First-principles data

According to DFT-r2SCAN, a Zn atom (neighbours O at 1.86 and 1.92 Å; nearest metal Ga at 2.70 Å; 1.83 Å from the defect) with the most spin in its sphere at an O vacancy (charge +1; the missing O was bonded to 1 Ga and 2 Zn; nearest metals Zn at 1.8 Å, Ga at 1.8 Å, Zn at 2.3 Å, Zn at 2.6 Å and Zn at 3.2 Å) in amorphous InGaZnO4 (remark: a learned potential made the glass; it may ionize in a larger cell; this form is never the stable one in HSE06) has an integrated s spin density within the atom's PAW sphere of 0.072 electrons, a p-projected spin density integrated over the atomic PAW sphere of 0.057 electrons and a local d spin magnetization in the PAW sphere of 0.010 electrons.